Computed values

- Al in place of one Si atom in the top plane of the Si-terminated hexagonal MoSi2(10-11) surface: rev-vdW-DF2 Al height above the topmost atoms of the clean surface 0.16 Å, distance of Al from the ideal lattice position 0.19 Å, distance between Al and the closest Si atom 2.58 Å, distance between Al and the closest Mo atom 2.75 Å, atoms-in-molecules (AIM) charge of aluminum 0.87 e, maximum host-atom displacement 0.14 Å
- Al substituting for one Ir atom at a depth of 4.4 Å in Ir(111): rev-vdW-DF2 Al height above the topmost atoms of the clean surface -4.41 Å, distance of Al from the ideal lattice position 0.01 Å, distance between Al and the closest Ir atom 2.71 Å, atoms-in-molecules (AIM) charge of aluminum 2.15 e, maximum host-atom displacement 0.03 Å
- Al in place of one W atom 1.2 Å below the Si-terminated tetragonal WSi2(112) surface: rev-vdW-DF2 Al height above the topmost atoms of the clean surface -1.12 Å, distance of Al from the ideal lattice position 0.09 Å, distance between Al and the closest Si atom 2.62 Å, atoms-in-molecules (AIM) charge of aluminum 1.69 e, maximum host-atom displacement 0.35 Å
- Al_Nb in NbSi₂(101̄2) (Si-terminated, site depth 0.7 Å): rev-vdW-DF2 Al height above the topmost atoms of the clean surface -0.65 Å, distance of Al from the ideal lattice position 0.19 Å, distance between Al and the closest Si atom 2.61 Å, distance between Al and the closest Nb atom 3.09 Å, atoms-in-molecules (AIM) charge of aluminum 1.15 e, maximum host-atom displacement 0.93 Å